First-principles data

When Cs3Ni2AsO2(AsO4)2 (P1) is calculated with r2SCAN+U, the density ρ is 4.51 g/cc and the energy relative to competing phases is 9 meV atom⁻¹.

We ran r2SCAN on YPS (P21/m) (spin-paired calculation) and found that its density ρ is 4.27 g/cc, its E_coh is 5.27 eV/atom and its D(EF) is 0.009 per eV per atom.

When MoNi2O5 (I41/amd) is calculated with r2SCAN+U, the density ρ is 4.78 g/cc and the energy relative to competing phases is 136 meV atom⁻¹.

When PdI2Br (C2) is calculated with r2SCAN, the density ρ is 5.64 g/cc, the energy relative to competing phases is 26 meV atom⁻¹ and the E_coh is 2.24 eV/atom.

When ZrHf2 (P6/mmm) is calculated with r2SCAN, the density ρ is 11.00 g/cc, the E_coh is 6.07 eV/atom and the D(EF) is 0.84 per eV per atom.

Experimentally, PbSe (Fm-3m) has a cohesive energy of 523 kJ/mol (heats of formation). Experimentally, PbSe (cubic, Fm-3m) has a density of 8.15 g/cm³. When PbSe (P63/mmc) is calculated with r2SCAN+rVV10, the density ρ is 8.15 g/cc, the energy relative to competing phases is 29 meV atom⁻¹ and the E_coh is 3.54 eV/atom.

When Ba2TeClF2 (Cmmm) is calculated with r2SCAN, the density ρ is 4.38 g/cc, the energy relative to competing phases is 71 meV atom⁻¹ and the E_coh is 4.72 eV/atom.

When ZrLaF7 (P21) is calculated with r2SCAN, the density ρ is 3.84 g/cc, the energy relative to competing phases is 33 meV atom⁻¹ and the E_coh is 5.97 eV/atom.